Calculated properties

According to r²SCAN+rVV10 on rescaled r²SCAN geometries, C trapped at a vacancy of Pd in Pd2Si (space group P-62m) (the lowest of the inequivalent Pd sites) (remark: not checked against measurements) has a log10 of the vacancy-to-host-atom ratio at which half of the carbon is trapped at 100 °C of -4.3, a log10 of the vacancy-to-host-atom ratio at which half of the carbon is trapped at 400 °C of -2.9 and a log10 of the vacancy-to-host-atom ratio at which half of the carbon is trapped at 800 °C of -2.2.